Simulation summary

Within DFT (LDA), a (101) slab of AuAgIn<sub>4</sub> (P4/mmm) (3.8 Å film) (remark: doubtful) is found to have a work function of 4.22 eV.
The neutral Al vacancy (next to 6 Al and 6 Cu) in Ag<sub>2</sub>Cu<sub>2</sub>Al<sub>3</sub> (R3m) (28-atom cell) was studied in MS-PBEl, where its DOS within ~0.4 eV of E<sub>F</sub> equals 0.304 states/eV per atom.
Pd<sub>2</sub>Ga (P-1) was studied in optPBE-vdW, where its DOS within ~0.4 eV of E<sub>F</sub> equals 0.312 states/eV per atom.
BiSbV<sub>2</sub>O<sub>8</sub> (Pnc2) was studied in SCAN (remark: doubtful: it includes the strain energy of another functional's geometry), where its E<sub>form</sub> equals -2.09 eV atom⁻¹.
FeTi<sub>2</sub>Si<sub>2</sub> (C2/m) was studied in DFT (r2SCAN), where its atomic volume equals 13.8 Å³ per atom.
Within r2SCAN+D4, the (110) surface of B4CO4 (I-4) (4.0 Å film) is found to have a theoretical smallest direct gap of 4.591 eV.
A neutral Rh vacancy in RuRh2Co (P4/mmm) (32-atom cell, from the pure elements) was studied in SevenNet-0 (machine-learned potential), where its E<sub>f</sub> equals 1.27 eV.
Within r2SCAN-L, the neutral Fe vacancy (12-fold site) in ZrFe<sub>6</sub>P<sub>4</sub> (P-6m2) (33-atom cell) is found to have a DOS within ~0.4 eV of E<sub>F</sub> of 0.748 states/eV per atom.